{"compound": "CsRbTe2", "space_group": "Pmc21", "system": "+2% biaxial strain in the (001) plane, other dimensions held", "method": "HSE06 hybrid DFT", "minimum optical phonon frequency ω_min at the Γ point (imaginary modes negative) [cm⁻¹]": 26.20}
{"compound": "Mg3AlN3", "space_group": "P4/mmm", "method": "SevenNet-0 (machine-learned potential)", "minimum optical phonon frequency ω_min at the Γ point (imaginary modes negative) [cm⁻¹]": 124.0}
{"compound": "TiRuNiZn", "space_group": "Pmmm, #47", "method": "PET-OMat-S (machine-learned potential)", "minimum optical phonon frequency ω_min at the Γ point (imaginary modes negative) [cm⁻¹]": 142.0}
{"compound": "CaBr3", "space_group": "P-1, #2", "method": "r2SCAN meta-GGA", "minimum optical phonon frequency ω_min at the Γ point (imaginary modes negative) [cm⁻¹]": 39.04, "mean high-frequency relative permittivity": 3.855, "long-wavelength index of refraction (isotropic average)": 1.963}